A Ga atom (bonded to 4 O at 1.83 to 1.89 Å) (the 3rd highest in coupling of 3 such) in amorphous indium gallium zinc oxide with an atomic ratio of In:Ga:Zn = 2:1:1 (defect-free, melt-quenched sample 6) was studied in HSE06 on r²SCAN geometries (remark: such values missed their lab check; a learned potential made the glass), where its ⁷¹Ga quadrupole coupling constant (C_Q) equals 10.1 MHz.

the reaction ScCp2Cl(g) + 2 [AlCl3]2(g) + 7 H2(g) → Al3Sc(s) + AlCl(g) + 2 CpH(g) + 12 HCl(g) was studied in r²SCAN+rVV10//rev-vdW-DF2 (remark: this method missed its lab check, putting depositions too far uphill), where its ΔE_el for the reaction equals 18.84 eV, its ΔG at 200 °C with each gas at 1 bar equals 15.10 eV, its ΔG at 300 °C with each gas at 1 bar equals 14.32 eV and its ΔG at 400 °C with each gas at 1 bar equals 13.56 eV.

Within transition-state theory on rev-vdW-DF2//r²SCAN+rVV10, the reaction FC6H4NH2 → FC6H4NH2* (which only swaps a proton with the surface) on non-crystalline HfO2 with 6.7 surface OH groups per square nanometer (1.19 nm² supercell, gas pressure 10 Pa) (remark: this method missed its lab check on sticking probabilities; a lower path may exist; one patch of a glass that a learned potential made; other bonds change too; the saddle may be that of another motion; the step only swaps a proton, and leaves the molecule whole) is found to have a log10(k_rev/s⁻¹) at 250 °C of 2.2.

A Ga atom (bonded to 4 O at 1.83 to 1.86 Å) in amorphous indium gallium zinc oxide with an atomic ratio of In:Ga:Zn = 3:2:1 (defect-free, melt-quenched sample 2) was studied in r²SCAN (remark: such values missed their lab check; a learned potential made the glass; the sign means little, as η is near 1), where its ⁷¹Ga quadrupole coupling constant (C_Q) equals -10.9 MHz and its asymmetry η_Q of the quadrupole coupling tensor equals 0.98.

Within DD-RSH-CAM, nitrogen at the carbon position in β-SiC (remark: a further charge may be stable; this method missed its lab check) is found to have a highest thermodynamically stable charge state of 1 e and a minimum stable charge q_min of 0.00 e.

Within RPBE on rescaled r²SCAN geometries, a free-standing 1.43 nm thick (111) film of Au [Fm-3m] (6 atomic layers, 300 K, current along [10-1]) (remark: not checked against measurements) is found to have a ballistic conductance normalised to width of 16.7 G₀/nm, a G_ballistic/A of 0.887 ×10¹⁵ S/m², a per-area ballistic conductance ratio (G/A)/(G/A)_bulk of 1.02 and an electrical conductivity normalized to the bulk value for the same constant relaxation time of 0.987.

delta-Al3Pd2 (structure optimized with r2SCAN) was studied in PBEsol + Boltzmann transport with a constant mean free path (remark: the same calculation in r2SCAN missed its lab check), where its normal Hall coefficient at 295 K (low field along a, negative for n-type conduction) equals 1.80 ×10⁻¹⁰ m³/C, its ordinary Hall coefficient R_0 in the low-field limit (T = 295 K, H ∥ c, negative for electrons) equals 3.03 ×10⁻¹⁰ m³/C and its orientationally averaged weak-field ordinary Hall coefficient at 295 K equals 2.21 ×10⁻¹⁰ m³/C.

Within TASK on r²SCAN geometries, the F-43m phase of InP with C-for-P substitution at 6.25% of the P positions (doping level 1.2×10²¹ cm⁻³) (non-SOC calculation, ordered array of charge-neutral dopants, undoped r2SCAN+rVV10 cell parameters) (remark: not checked against measurements) is found to have a band velocity at the Fermi surface normalized to the undoped band's (corrected for the dopant array's band folding) of 0.97, a band-unfolding weight on the Fermi surface of 97 %, a relative C weight in the band's Fermi-surface states of 5.9 % and a replaced-atom character of the undoped band at the Fermi surface of 4.6 %.